When a shorted capacitor of tetragonal (P4mm) KNbO3 (001) between TiC(001) electrodes (16 cation planes thick, ending in NbO2 below and KO above, rock-salt TiC strained to fit the film, abrupt single-domain model, polarized toward the top interface, planes counted from the interface that the polarization points away from) is calculated with r2SCAN+rVV10 (remark: not checked against measurements; the electrode is strained by up to 8.1%), the mean cation Bader charge in cation plane 1 is 2.70 e, the mean cation Bader charge in cation plane 2 is 0.83 e, the mean cation Bader charge in cation plane 3 is 2.86 e, the mean cation Bader charge in cation plane 4 is 0.83 e, the mean cation Bader charge in cation plane 5 is 2.86 e and the mean cation Bader charge in cation plane 6 is 0.83 e. We ran r2SCAN+rVV10 on a short-circuited Ru(0001)/Hf0.5Zr0.5O2(111)/Ru(0001) capacitor with a polar Pca2_1 film (6 cation planes thick, ordered alloy, hcp Ru strained to fit the film, abrupt single-domain model, polarization counted from cubic fluorite, polarized from bottom to top, with one added H atom just under cation plane 2 from the bottom (by its place in the cubic fluorite), one per 45 Å², neutral cell, planes counted from the interface that the polarization points away from) (remark: not checked against measurements) and found that its mean cation Bader charge in cation plane 1 is 2.53 e, its mean cation Bader charge in cation plane 2 is 2.67 e, its mean cation Bader charge in cation plane 3 is 2.67 e, its mean cation Bader charge in cation plane 4 is 2.67 e, its mean cation Bader charge in cation plane 5 is 2.67 e and its mean cation Bader charge in cation plane 6 is 2.51 e. We ran r2SCAN+rVV10 on a wurtzite-type Al0.67Sc0.33N(0001) capacitor with Ti-terminated TiN(111) electrodes at zero bias (12 cation planes thick, ordered alloy with zigzag chains of the rarer cation, rock-salt TiN strained to fit the film, abrupt single-domain model, planes counted from the interface that the polarization points away from) (remark: not checked against measurements; the electrode is strained by up to 5.6%) and found that its mean cation Bader charge in cation plane 1 is 2.15 e, its mean cation Bader charge in cation plane 2 is 2.23 e, its mean cation Bader charge in cation plane 3 is 2.23 e, its mean cation Bader charge in cation plane 4 is 2.23 e, its mean cation Bader charge in cation plane 5 is 2.23 e and its mean cation Bader charge in cation plane 6 is 2.23 e. We ran r2SCAN+rVV10 on a (001)-oriented SrRuO3/P4mm-BaTiO3/SrRuO3 heterostructure with SrO-terminated electrodes under short-circuit boundary conditions (17 cation planes thick, ending in TiO2, cubic perovskite SrRuO3 strained to fit the film, abrupt single-domain model, with Al in place of all the outermost cations at its top interface, polarized toward the top interface, reached by spontaneous reversal from the opposite polarity, planes counted from the interface that the polarization points away from) (remark: not checked against measurements) and found that its mean cation Bader charge in cation plane 1 is 2.30 e, its mean cation Bader charge in cation plane 2 is 1.56 e, its mean cation Bader charge in cation plane 3 is 2.29 e, its mean cation Bader charge in cation plane 4 is 1.56 e, its mean cation Bader charge in cation plane 5 is 2.29 e and its mean cation Bader charge in cation plane 6 is 1.56 e. When a shorted metal-ferroelectric-metal structure of Pca2_1 HfO2(001) with O-terminated IrO2(100) as top and bottom electrodes (8 cation planes thick, rutile IrO2 strained to fit the film, abrupt single-domain model, polarization counted from cubic fluorite, planes counted from the interface that the polarization points away from) is calculated with r2SCAN+rVV10 (remark: not checked against measurements; the electrode is strained by up to 5.1%; the film became distorted at an interface), the mean cation Bader charge in cation plane 1 is 2.64 e, the mean cation Bader charge in cation plane 2 is 2.66 e, the mean cation Bader charge in cation plane 3 is 2.66 e, the mean cation Bader charge in cation plane 4 is 2.66 e, the mean cation Bader charge in cation plane 5 is 2.66 e and the mean cation Bader charge in cation plane 6 is 2.65 e. When ferroelectric orthorhombic (Pca2_1) Hf0.5Zr0.5O2(001) sandwiched between short-circuited Si-terminated CoSi2(001) electrodes (6 cation planes thick, ordered alloy, fluorite-type CoSi2 strained to fit the film, abrupt single-domain model, polarization counted from cubic fluorite, planes counted from the interface that the polarization points away from) is calculated with r2SCAN+rVV10 (remark: not checked against measurements; the electrode is strained by up to 5.1%), the mean cation Bader charge in cation plane 1 is 2.59 e, the mean cation Bader charge in cation plane 2 is 2.67 e, the mean cation Bader charge in cation plane 3 is 2.67 e, the mean cation Bader charge in cation plane 4 is 2.67 e, the mean cation Bader charge in cation plane 5 is 2.66 e and the mean cation Bader charge in cation plane 6 is 2.30 e. When a short-circuited metal-insulator-metal stack (metal: Al(111), insulator: wurtzite Al0.67Sc0.33N(0001)) (8 cation planes thick, ordered alloy with zigzag chains of the rarer cation, fcc Al strained to fit the film, abrupt single-domain model, with 1/3 O added for each outermost cation at its top interface, polarized toward the top interface, planes counted from the interface that the polarization points away from) is calculated with r2SCAN+rVV10 (remark: not checked against measurements; an electrode reconstructed), the mean cation Bader charge in cation plane 1 is 2.22 e, the mean cation Bader charge in cation plane 2 is 2.23 e, the mean cation Bader charge in cation plane 3 is 2.22 e, the mean cation Bader charge in cation plane 4 is 2.23 e, the mean cation Bader charge in cation plane 5 is 2.23 e and the mean cation Bader charge in cation plane 6 is 2.23 e. We ran r2SCAN+rVV10 on a shorted capacitor of polar (Pca21) Hf0.5Zr0.5O2 (001) between Ir(110) electrodes (8 cation planes thick, ordered alloy, fcc Ir strained to fit the film, abrupt single-domain model, polarization counted from cubic fluorite, polarized from bottom to top, with one O moved from the film's outermost layer into the electrode at the bottom interface, one per 79 Å², neutral cell, planes counted from the interface that the polarization points away from) (remark: not checked against measurements) and found that its mean cation Bader charge in cation plane 1 is 2.57 e, its mean cation Bader charge in cation plane 2 is 2.67 e, its mean cation Bader charge in cation plane 3 is 2.67 e, its mean cation Bader charge in cation plane 4 is 2.67 e, its mean cation Bader charge in cation plane 5 is 2.67 e and its mean cation Bader charge in cation plane 6 is 2.67 e. When a short-circuited Mo(110)/Hf0.5Zr0.5O2(001)/Mo(110) capacitor with a polar Pca2_1 film (8 cation planes thick, ordered alloy, bcc Mo strained to fit the film, abrupt single-domain model, polarization counted from cubic fluorite, with 1/2 N added for each outermost cation at its top interface, polarized toward the top interface, planes counted from the interface that the polarization points away from) is calculated with r2SCAN+rVV10 (remark: not checked against measurements), the mean cation Bader charge in cation plane 1 is 2.45 e, the mean cation Bader charge in cation plane 2 is 2.67 e, the mean cation Bader charge in cation plane 3 is 2.67 e, the mean cation Bader charge in cation plane 4 is 2.67 e, the mean cation Bader charge in cation plane 5 is 2.67 e and the mean cation Bader charge in cation plane 6 is 2.67 e. We ran r2SCAN+rVV10 on a short-circuited metal-ferroelectric-metal capacitor with (001)-oriented Pca21 Hf0.5Zr0.5O2 and RhAl(110) electrodes (8 cation planes thick, ordered alloy, CsCl-type RhAl strained to fit the film, abrupt single-domain model, polarization counted from cubic fluorite, polarized from bottom to top, with one O vacancy in the outermost layer at the bottom interface, one per 79 Å², neutral cell, planes counted from the interface that the polarization points away from) (remark: not checked against measurements) and found that its mean cation Bader charge in cation plane 1 is 2.49 e, its mean cation Bader charge in cation plane 2 is 2.67 e, its mean cation Bader charge in cation plane 3 is 2.67 e, its mean cation Bader charge in cation plane 4 is 2.67 e, its mean cation Bader charge in cation plane 5 is 2.67 e and its mean cation Bader charge in cation plane 6 is 2.67 e. We ran r2SCAN+rVV10 on a short-circuited W(110)/Hf0.5Zr0.5O2(001)/W(110) capacitor with a polar Pca2_1 film (8 cation planes thick, ordered alloy, bcc W strained to fit the film, abrupt single-domain model, polarization counted from cubic fluorite, with La in place of all the outermost cations and 1/2 O removed for each outermost cation at its top interface, polarized toward the top interface, planes counted from the interface that the polarization points away from) (remark: not checked against measurements) and found that its mean cation Bader charge in cation plane 1 is 2.44 e, its mean cation Bader charge in cation plane 2 is 2.67 e, its mean cation Bader charge in cation plane 3 is 2.67 e, its mean cation Bader charge in cation plane 4 is 2.67 e, its mean cation Bader charge in cation plane 5 is 2.67 e and its mean cation Bader charge in cation plane 6 is 2.67 e. When the Pt(001)/P4mm-PbTiO3(001)/Pt(001) junction in short circuit (17 cation planes thick, ending in PbO, at -2% biaxial strain, fcc Pt strained to fit the film, abrupt single-domain model, planes counted from the interface that the polarization points away from) is calculated with r2SCAN+rVV10 (remark: not checked against measurements), the mean cation Bader charge in cation plane 1 is 1.46 e, the mean cation Bader charge in cation plane 2 is 2.27 e, the mean cation Bader charge in cation plane 3 is 1.43 e, the mean cation Bader charge in cation plane 4 is 2.27 e, the mean cation Bader charge in cation plane 5 is 1.43 e and the mean cation Bader charge in cation plane 6 is 2.27 e. When a shorted metal-ferroelectric-metal structure of Pca2_1 HfO2(001) with V-terminated VN(111) as top and bottom electrodes (8 cation planes thick, rock-salt VN strained to fit the film, abrupt single-domain model, polarization counted from cubic fluorite, planes counted from the interface that the polarization points away from) is calculated with r2SCAN+rVV10 (remark: not checked against measurements), the mean cation Bader charge in cation plane 1 is 2.35 e, the mean cation Bader charge in cation plane 2 is 2.66 e, the mean cation Bader charge in cation plane 3 is 2.66 e, the mean cation Bader charge in cation plane 4 is 2.66 e, the mean cation Bader charge in cation plane 5 is 2.66 e and the mean cation Bader charge in cation plane 6 is 2.66 e. We ran r2SCAN+rVV10 on a shorted capacitor of polar (Pca21) Hf0.5Zr0.5O2 (001) between Ti-ended TiN(111) electrodes (8 cation planes thick, ordered alloy, rock-salt TiN strained to fit the film, abrupt single-domain model, polarization counted from cubic fluorite, with 1/2 O removed for each outermost cation at its top interface, polarized toward the top interface, planes counted from the interface that the polarization points away from) (remark: not checked against measurements; the film became distorted at an interface) and found that its mean cation Bader charge in cation plane 1 is 2.19 e, its mean cation Bader charge in cation plane 2 is 2.67 e, its mean cation Bader charge in cation plane 3 is 2.67 e, its mean cation Bader charge in cation plane 4 is 2.67 e, its mean cation Bader charge in cation plane 5 is 2.67 e and its mean cation Bader charge in cation plane 6 is 2.62 e. When a (001)-oriented SrRuO3/P4mm-PbTiO3/SrRuO3 heterostructure with SrO-terminated electrodes under short-circuit boundary conditions (9 cation planes thick, ending in TiO2, cubic perovskite SrRuO3 strained to fit the film, abrupt single-domain model, polarity named as it started, planes counted from the interface that the polarization points away from) is calculated with r2SCAN+rVV10 (remark: not checked against measurements; the film lost most of its polarization as it relaxed), the mean cation Bader charge in cation plane 1 is 2.32 e, the mean cation Bader charge in cation plane 2 is 1.44 e, the mean cation Bader charge in cation plane 3 is 2.33 e, the mean cation Bader charge in cation plane 4 is 1.44 e, the mean cation Bader charge in cation plane 5 is 2.33 e and the mean cation Bader charge in cation plane 6 is 1.44 e. When a shorted metal-ferroelectric-metal structure of Pca2_1 HfO2(001) with Ti-terminated TiN(111) as top and bottom electrodes (6 cation planes thick, rock-salt TiN strained to fit the film, abrupt single-domain model, polarization counted from cubic fluorite, planes counted from the interface that the polarization points away from) is calculated with r2SCAN+rVV10 (remark: not checked against measurements), the mean cation Bader charge in cation plane 1 is 2.19 e, the mean cation Bader charge in cation plane 2 is 2.65 e, the mean cation Bader charge in cation plane 3 is 2.66 e, the mean cation Bader charge in cation plane 4 is 2.65 e, the mean cation Bader charge in cation plane 5 is 2.64 e and the mean cation Bader charge in cation plane 6 is 1.88 e. When the Ag(001)/P4mm-PbZr0.5Ti0.5O3(001)/Ag(001) junction in short circuit (17 cation planes thick, ending in (Zr,Ti)O2, ordered alloy, fcc Ag strained to fit the film, abrupt single-domain model, planes counted from the interface that the polarization points away from) is calculated with r2SCAN+rVV10 (remark: not checked against measurements), the mean cation Bader charge in cation plane 1 is 2.40 e, the mean cation Bader charge in cation plane 2 is 1.41 e, the mean cation Bader charge in cation plane 3 is 2.46 e, the mean cation Bader charge in cation plane 4 is 1.40 e, the mean cation Bader charge in cation plane 5 is 2.46 e and the mean cation Bader charge in cation plane 6 is 1.40 e. We ran r2SCAN+rVV10 on a wurtzite GaN(0001) thin film sandwiched between CoAl(110) electrodes under short-circuit conditions (8 cation planes thick, CsCl-type CoAl strained to fit the film, abrupt single-domain model, planes counted from the interface that the polarization points away from) (remark: not checked against measurements) and found that its mean cation Bader charge in cation plane 1 is 1.58 e, its mean cation Bader charge in cation plane 2 is 1.62 e, its mean cation Bader charge in cation plane 3 is 1.62 e, its mean cation Bader charge in cation plane 4 is 1.62 e, its mean cation Bader charge in cation plane 5 is 1.62 e and its mean cation Bader charge in cation plane 6 is 1.62 e. We ran r2SCAN+rVV10 on a short-circuited Mo(110)/ZrO2(001)/Mo(110) capacitor with a polar Pca2_1 film (8 cation planes thick, bcc Mo strained to fit the film, abrupt single-domain model, polarization counted from cubic fluorite, planes counted from the interface that the polarization points away from) (remark: not checked against measurements) and found that its mean cation Bader charge in cation plane 1 is 2.45 e, its mean cation Bader charge in cation plane 2 is 2.68 e, its mean cation Bader charge in cation plane 3 is 2.68 e, its mean cation Bader charge in cation plane 4 is 2.68 e, its mean cation Bader charge in cation plane 5 is 2.68 e and its mean cation Bader charge in cation plane 6 is 2.68 e. When a shorted capacitor of polar (Pca21) ZrO2 (001) between LaO-ended LaNiO3(001) electrodes (8 cation planes thick, cubic perovskite LaNiO3 strained to fit the film, abrupt single-domain model, polarization counted from cubic fluorite, planes counted from the interface that the polarization points away from) is calculated with r2SCAN+rVV10 (remark: not checked against measurements; the electrode is strained by up to 5.7%; an electrode reconstructed), the mean cation Bader charge in cation plane 1 is 2.64 e, the mean cation Bader charge in cation plane 2 is 2.68 e, the mean cation Bader charge in cation plane 3 is 2.68 e, the mean cation Bader charge in cation plane 4 is 2.68 e, the mean cation Bader charge in cation plane 5 is 2.68 e and the mean cation Bader charge in cation plane 6 is 2.68 e. When a shorted metal-ferroelectric-metal structure of Pca2_1 Hf0.5Zr0.5O2(001) with Ta-terminated TaN(111) as top and bottom electrodes (8 cation planes thick, ordered alloy, rock-salt TaN strained to fit the film, abrupt single-domain model, polarization counted from cubic fluorite, planes counted from the interface that the polarization points away from) is calculated with r2SCAN+rVV10 (remark: not checked against measurements; an electrode reconstructed), the mean cation Bader charge in cation plane 1 is 2.32 e, the mean cation Bader charge in cation plane 2 is 2.66 e, the mean cation Bader charge in cation plane 3 is 2.67 e, the mean cation Bader charge in cation plane 4 is 2.67 e, the mean cation Bader charge in cation plane 5 is 2.67 e and the mean cation Bader charge in cation plane 6 is 2.67 e. When the Al(001)/P4mm-KNbO3(001)/Al(001) junction in short circuit (16 cation planes thick, ending in NbO2 below and KO above, fcc Al strained to fit the film, abrupt single-domain model, polarized toward the top interface, planes counted from the interface that the polarization points away from) is calculated with r2SCAN+rVV10 (remark: not checked against measurements; an electrode reconstructed), the mean cation Bader charge in cation plane 1 is 2.42 e, the mean cation Bader charge in cation plane 2 is 0.83 e, the mean cation Bader charge in cation plane 3 is 2.79 e, the mean cation Bader charge in cation plane 4 is 0.83 e, the mean cation Bader charge in cation plane 5 is 2.82 e and the mean cation Bader charge in cation plane 6 is 0.83 e. We ran r2SCAN+rVV10 on a shorted capacitor of polar (Pca21) ZrO2 (001) between Ti(0001) electrodes (8 cation planes thick, hcp Ti strained to fit the film, abrupt single-domain model, polarization counted from cubic fluorite, planes counted from the interface that the polarization points away from) (remark: not checked against measurements; the film became distorted at an interface) and found that its mean cation Bader charge in cation plane 1 is 2.20 e, its mean cation Bader charge in cation plane 2 is 2.68 e, its mean cation Bader charge in cation plane 3 is 2.68 e, its mean cation Bader charge in cation plane 4 is 2.68 e, its mean cation Bader charge in cation plane 5 is 2.68 e and its mean cation Bader charge in cation plane 6 is 2.64 e. When a shorted capacitor of wurtzite Al0.67Sc0.33N (0001) between Re(0001) electrodes (8 cation planes thick, ordered alloy with zigzag chains of the rarer cation, hcp Re strained to fit the film, abrupt single-domain model, planes counted from the interface that the polarization points away from) is calculated with r2SCAN+rVV10 (remark: not checked against measurements), the mean cation Bader charge in cation plane 1 is 2.19 e, the mean cation Bader charge in cation plane 2 is 2.23 e, the mean cation Bader charge in cation plane 3 is 2.23 e, the mean cation Bader charge in cation plane 4 is 2.23 e, the mean cation Bader charge in cation plane 5 is 2.23 e and the mean cation Bader charge in cation plane 6 is 2.23 e.